formula, symmetry, theory, result, measured
monoclinic As1 Be1 Na1 O4, Pc, r2SCAN meta-GGA, heat of formation -2.08 eV per atom, -
trigonal I2 Te1 V2, P-3m1, r2SCAN+rVV10, maximum local magnetic moment 2.65 μB; magnetisation μ0M 0.00 T; energy of the lowest non-ferromagnetic order relative to the ferromagnetic state -43 meV per magnetic atom, -
tetragonal Re1 Ta2 V1, P4/mmm, r2SCAN meta-GGA, shear modulus μ 93 GPa; modulus of elasticity in tension 245 GPa, -
cubic Ag2 F6 In1 Li1, Fm-3m, r2SCAN meta-GGA, crystal density 5.86 g/cc; crystal binding energy relative to isolated atoms 3.69 eV per atom, -
Tl2YCuTe3, P63/mmc, r2SCAN+rVV10, B0 39 GPa, -
Ce3Pt2Sn3, Cmcm, r2SCAN meta-GGA, heat of formation -1.02 eV per atom, -
B1 CdO, -, r2SCAN meta-GGA, calculated Eg^dir 1.46 eV, "smallest direct gap 2.29 eV (polycrystal, optical, degenerate n-type, annealed at 1000 C, Burstein-shifted, photocurrent spectroscopy)"
orthorhombic Pd2 S4 Se1, Cmcm, r2SCAN+rVV10, volume per atom 19.6 Å³ per atom, -